DFT results

PtPdSi$_2$ (platinum palladium silicide) in #31, (010)-oriented surface, 11.1 Å film by r2SCAN meta-GGA → average nearest-neighbor distance 2.410 Å, film thickness (nucleus to nucleus) 10.07 Å, separation of the closest pair of atoms 2.373 Å
Cs$_2$YAgF$_6$ (cesium yttrium silver fluoride) in #225, (110)-oriented surface, 6.6 Å film by rev-vdW-DF2 → ionization potential 6.37 eV
CdZn2Te3 in P3m1, (11-20) surface, 4.5 Å film by HSE06@PBE → ionization potential 5.92 eV
graphite (C) in #194, 2D sheet, 5 layers by rev-vdW-DF2 → cleavage energy 0.46 J m-2
ScHfSi (scandium hafnium silicide) in #194, (10-10)-oriented surface, 12.1 Å film by DFT (PBE) → calculated band gap E$_g$ 0.00 eV
AlGa$_3$AsSb$_3$ in #156, Se$_{Sb}$ center (next to 3 Al and 1 Ga), 16.7% Se by WC → density of states N(E) averaged over approximately E$_F$ ± 0.4 eV 0.152 states/eV per atom
Sc$_3$InAlN$_5$ (scandium indium aluminum nitride) in #44, (010)-oriented surface, 4.5 Å film by HSE06 hybrid DFT → calculated band gap E$_g$ 2.32 eV
Ta$_4$PtPdS$_4$Se$_8$, 2D sheet by HSE06 hybrid DFT (remark: doubtful: the step to a band edge, which was taken from another method's bands, may not hold here) → ionization potential 5.46 eV
AlGa$_2$BAs$_4$(11-20) surface in #156, 5.8 Å film by PBE+D3(BJ) → ionization potential 5.05 eV
GaAl3Sb2As2 in Pm by WC → direction-averaged hole mass m$_h$ (harmonic mean) 0.147 m₀
CdO (cadmium oxide) in #225, (001)-oriented surface, 18.8 Å film by DFT-LDA (remark: doubtful: it includes the strain energy of another functional's geometry) → surface energy σ 0.89 J m-2 [experimental value: CdO (Fm-3m): mean surface energy 0.5 J/m² (rough surface enthalpy from heat of dissolution of powder, heat of solution calorimetry)]
PbHf$_2$Si$_3$N$_8$ in #5 by DFT (PBEsol) → m$_e$* 0.43 m₀